DFT results

- BaZnSb2 (space group P4/nmm): TM density of states within about 0.2 eV of the Fermi level 0.162 states/eV per atom
- IrFe3Hf4 (space group P4/mmm): vdW-DF-cx (remark: doubtful) spin polarisation near the Fermi level 56.82 %